When bis(ethylcyclopentadienyl)ruthenium adsorbed on a full inhibitor layer of methanesulfonic acid (bound by MeSO3H + OH* → CH3SO3* + H2O; 0.7 per nm²) on SiOCH, modeled as methylated amorphous SiO2 with 2.8 Si-CH3 and 1.4 OH per nm² (in-plane cell area 1.45 nm²) is calculated with transition-state theory on HSE06-D3(BJ)//r2SCAN+rVV10 (remark: not checked against measurements; one patch of a glass that a learned potential made; the slab may have a lower form; with estimated vibrations), the Arrhenius activation energy of molecular desorption (250 °C) is 0.66 eV, the log10 of the rate constant of molecular desorption in s⁻¹ (150 °C) is 10.4, the log10 of the rate constant of molecular desorption in s⁻¹ (250 °C) is 11.9 and the log10 of the rate constant of molecular desorption in s⁻¹ (350 °C) is 12.9.
We ran transition-state theory on r2SCAN+rVV10 on bis(ethylcyclopentadienyl)ruthenium adsorbed on a full inhibitor layer of bis(dimethylamino)dimethylsilane (bound by SiMe2(NMe2)2 → SiC6H17N2* + ½ H2; 1.9 per nm²), less one molecule per cell, on Ru(0001) (clean surface) (in-plane cell area 1.57 nm²) (remark: not checked against measurements; with estimated vibrations) and found that its Arrhenius activation energy of molecular desorption (250 °C) is 1.07 eV, its log10 of the prefactor of molecular desorption in s⁻¹ (250 °C) is 18.2, its log10 of the rate constant of molecular desorption in s⁻¹ (150 °C) is 5.5, its log10 of the rate constant of molecular desorption in s⁻¹ (250 °C) is 8.0 and its log10 of the rate constant of molecular desorption in s⁻¹ (350 °C) is 9.6.
We ran transition-state theory on optB88-vdW//r2SCAN+rVV10 on HfCl4 adsorbed on a full inhibitor layer of dichlorodimethylsilane (bound by SiMe2Cl2 → SiC2H6* + 2 Cl*; 2.0 per nm²), less one molecule per cell, on bare W(110) (1.48 nm² cell) (remark: not checked against measurements; the inhibitors move aside, over an unknown barrier; with estimated vibrations) and found that its Arrhenius activation energy of molecular desorption (250 °C) is 2.63 eV, its log10 of the rate constant of molecular desorption in s⁻¹ (150 °C) is -13.0, its log10 of the rate constant of molecular desorption in s⁻¹ (250 °C) is -7.0 and its log10 of the rate constant of molecular desorption in s⁻¹ (350 °C) is -3.0.
When tricarbonyl(trimethylenemethane)ruthenium adsorbed on a full inhibitor layer of 3-hexyne (bound by hexyne + H* → C6H11*; 2.5 per nm²) on a-HfO2 slab with 6.7 surface OH per nm² (in-plane cell area 1.19 nm²) is calculated with transition-state theory on r2SCAN+rVV10 (remark: not checked against measurements; one patch of a glass that a learned potential made; with estimated vibrations), the Arrhenius activation energy of molecular desorption (250 °C) is 0.50 eV, the log10 of the prefactor of molecular desorption in s⁻¹ (250 °C) is 17.6, the log10 of the rate constant of molecular desorption in s⁻¹ (150 °C) is 11.5 and the log10 of the rate constant of molecular desorption in s⁻¹ (250 °C) is 12.7.
We ran transition-state theory on rev-vdW-DF2//r2SCAN+rVV10 on methoxo(methyl)bis(methylcyclopentadienyl)hafnium adsorbed on a full inhibitor layer of acetic acid (bound by AcOH + NH2* → C2H3O2* + NH3; 4.3 per nm²), less one molecule per cell, on amorphous Si3N4 surface with 4.3 NH2 nm⁻² and 4.3 NH nm⁻² (in-plane cell area 1.16 nm²) (remark: not checked against measurements; one patch of a glass that a learned potential made; the slab has a lower form; with estimated vibrations) and found that its Arrhenius activation energy of molecular desorption (250 °C) is 0.84 eV, its log10 of the rate constant of molecular desorption in s⁻¹ (150 °C) is 8.8, its log10 of the rate constant of molecular desorption in s⁻¹ (250 °C) is 10.7 and its log10 of the rate constant of molecular desorption in s⁻¹ (350 °C) is 12.0.
When MoCl5 adsorbed on a full inhibitor layer of ethanol (bound by EtOH + OH* → C2H5O* + H2O; 4.1 per nm²), less one molecule per cell, on a-TiO2 slab with 4.1 surface OH per nm² (in-plane cell area 1.46 nm²) is calculated with transition-state theory on optB88-vdW//r2SCAN+rVV10 (remark: not checked against measurements; one patch of a glass that a learned potential made; with estimated vibrations), the Arrhenius activation energy of molecular desorption (400 °C) is 1.43 eV, the log10 of the rate constant of molecular desorption in s⁻¹ (250 °C) is 4.8, the log10 of the rate constant of molecular desorption in s⁻¹ (400 °C) is 7.9 and the log10 of the rate constant of molecular desorption in s⁻¹ (550 °C) is 9.8.